Computed values

monoclinic ZnWO₄ (zinc tungstate) (space group P2/c, no. 13) | LAK | formation enthalpy -2.2 eV atom⁻¹ [observed: formation enthalpy = -293 kcal/mol, or -2.12 eV/atom (298 K)]
monoclinic Ga₄SnS₇ (space group Pc, no. 7) | r2SCAN0 | formation enthalpy -0.8 eV atom⁻¹
cubic CeSn₃ (space group Pm3̄m, no. 221) | B3LYP | formation enthalpy -0.4 eV atom⁻¹ [observed: formation enthalpy = -49.08 kcal/mol (AuCu3 type, 298 K, DTA)]
CaCu5-type lanthanum pentanickel (space group P6/mmm, no. 191) | DFT-r2SCAN | formation enthalpy -0.2 eV atom⁻¹ [observed: formation enthalpy = -159.1 kJ/mol (298 K, HCl solution calorimetry)]